Calculated properties

r²SCAN predicts that BaBe2(BO3)2 (space group Fddd) has a hole mass (along c) of 1.6 m_e, a hole mass (along b) of 2.4 m_e and a hole mass (along a) of 5.0 m_e.

r²SCAN predicts that Ag2GeS3 (space group Cmc21) has a hole mass (along a) of 0.66 m_e, a hole mass (along c) of 1.5 m_e and a hole mass (along b) of 2.4 m_e.

r2SCAN+rVV10 gives phosphorus oxybromide (space group Pnma) a hole mass (along b) of 1.1 m_e, a hole mass (along c) of 4.3 m_e and a hole mass (along a) of 9.9 m_e.

r²SCAN predicts that BaCaTa2O7 (space group Immm) has a hole mass (along a) of 0.74 m_e and a hole mass (along b) of 42 m_e.